Calculated properties

When the reaction Rh(CH2CHCH2)(CO)2* → Rh(CH2CHCH)(CO)2* + H* on Rh(111) precovered with 9.9 H per nm² (1.01 nm² cell) is calculated with optB88-vdW//rev-vdW-DF2 (remark: the same calculation in rev-vdW-DF2 missed its lab check on clean surfaces' barriers; the barrier may be too high, as the path starts above the reactants' lowest state), the forward activation barrier from the adsorbed reactant is 1.35 eV, the energy of the activated complex relative to the reactant in the gas phase is -1.69 eV and the change in apparent activation energy relative to the clean surface, both measured from the gas phase is 0.67 eV. We ran RPBE//rev-vdW-DF2 on CH3N(CH2)CH3* → CH3N(CH)CH3* + H* on Al/Cu-terminated θ-CuAl2(101) and found that its forward activation barrier from the adsorbed reactant is 0.95 eV. We ran r²SCAN+rVV10//rev-vdW-DF2 on the reaction Zr(CH3)2* → Zr(CH3)* + CH3* on Al-terminated D023-ZrAl3(110) (remark: the same calculation in rev-vdW-DF2 missed its lab check; the saddle has no imaginary mode on a rigid slab) and found that its forward activation barrier from the adsorbed reactant is 1.11 eV. We ran rev-vdW-DF2 on the conversion of adsorbed Hf(NH2)I3 to adsorbed Hf(HI)(NH)I2 on the Hf/N-terminated HfN(100) surface (remark: this method missed its lab check) and found that its forward activation barrier from the adsorbed reactant is 2.85 eV.